First-principles data

rSCAN run on Ni2InSb [Immm, no. 71], 8 GPa finished: density of states within about 0.2 eV of the Fermi level = 0.465 states/eV per atom, mean Fermi velocity = 4.719 10⁵ m/s
GGA-PBE run on MnPtTe2 [P-3m1, no. 164] finished: density of states within about 0.2 eV of the Fermi level = 0.589 states/eV per atom, mean Fermi velocity = 5.584 10⁵ m/s, spin polarisation near the Fermi level = -9.02 %, largest spin moment on one atom = 3.690 μB